First-principles data

MS-PBEl predicts that F-site Se (next to 1 Hf and 1 Li) in Li2CaHfF8 (#82) (1 in 32) (remark: doubtful: it includes the strain energy of another functional's geometry) has a substitution energy of 6.65 eV. r2SCAN predicts that Sb-site Te in Al2AsSb (#166) (1 in 13) (remark: doubtful) has a substitution energy of -0.57 eV. MACE-MPA-0+D3(BJ) (machine-learned potential) predicts that In-site Al (4-fold site) in indium sesquitelluride (In2Te3) (#1) (1 in 14) has a substitution energy of -0.23 eV. HSE06 predicts that Au-site Fe in Sr2CoAuN (#123) (1 in 6) (remark: doubtful: it includes the strain energy of another functional's geometry) has a substitution energy of -0.29 eV. r2SCAN+D3(BJ) predicts that Li-site Mg in LiO8 (#2) (1 in 4) (remark: doubtful: a missing or small moment may come from starting with too little spin, or none) has a substitution energy of -1.13 eV. PBEsol gives Zn-site Rh (site 2 of 3) in 6H-zinc monosulfide (1 in 18) a substitution energy of 2.83 eV. r2SCAN gives Pt-site Na in L12 VPt3 (1 in 24) a substitution energy of 1.59 eV. MACE-MPA-0 (machine-learned potential) predicts that S-site Se (site 1 of 8) in BeCdZn2S4 (#8) (1 in 16) has a substitution energy of 0.30 eV. SevenNet-0 (machine-learned potential) gives Cd-site Ga in Mg3CdS4 (#215) (1 in 8) a substitution energy of -0.22 eV. AM05 gives Ge substituting for As (4-fold site) in La2Rh4NiAs3 (C222) (1 in 9) (remark: doubtful: it includes the strain energy of another functional's geometry) a substitution energy of 0.43 eV. SevenNet-l3i5 (machine-learned potential) predicts that O-site N (site 8 of 9) in aluminum(III) oxide (Al2O3) (#6) (1 in 18) has a substitution energy of 5.53 eV. LDA predicts that Y-site In in scheelite yttrium orthoniobate (1 in 8) (remark: doubtful: it includes the strain energy of another functional's geometry) has a substitution energy of 6.20 eV. PBEsol predicts that Al-site As (site 2 of 2) in Al4Zr2C5 (#166) (1 in 12) has a substitution energy of 1.85 eV. PBEsol gives Al substituting for Si (3-fold site) in CeCoSi2 (Cmcm) (1 in 16) a substitution energy of 1.03 eV. MACE-MPA-0 (machine-learned potential) predicts that C-site O in Sc5C (#166) (1 in 4) has a substitution energy of -5.26 eV. HSE06 predicts that Pt-site Nb in 1T-platinum disulphide (#164) (1 in 9) (remark: doubtful: it includes the strain energy of another functional's geometry) has a substitution energy of -0.94 eV. PBEsol gives Zn-site Ga in Sr2ZnO3 (#15) (1 in 4) a substitution energy of 0.59 eV. rSCAN gives Si-site Bi in MgAg2SiS4 (#121) (1 in 4) (remark: doubtful: it includes the strain energy of another functional's geometry) a substitution energy of 2.70 eV. PBEsol gives a substitutional Cl dopant in cubic diamond (carbon) (1 in 54) (remark: doubtful) a substitution energy of 14.46 eV. rev-vdW-DF2 predicts that Al-site Si in Pt3Al (#221) (1 in 8) (remark: doubtful: it includes the strain energy of another functional's geometry) has a substitution energy of 1.34 eV. r2SCAN+SOC gives Zn-site Ag in Ru2ZnAl3 (#123) (1 in 4) a substitution energy of 0.30 eV. rMS-RPBEl predicts that Zr substituting for Ti in Ba3ScTi2O9 (P-3m1) (1 in 4) (remark: doubtful: it includes the strain energy of another functional's geometry) has a substitution energy of -0.79 eV. vdW-DF3-opt1 gives Se-site Br in Hg3ZnS2Se2 (#25) (1 in 8) (remark: doubtful) a substitution energy of -0.30 eV. r2SCAN predicts that Si-site Zn (site 2 of 2) in two-layer pseudowollastonite (monocalcium silicate) (1 in 6) has a substitution energy of 8.85 eV.